Calculated properties

Task: estimate the r²SCAN result for diffusion of interstitial beryllium in BN in P6_3/mmc (hexagonal, q=+2).
Answer: barrier to migration along the (0 0 1) plane 0.28 eV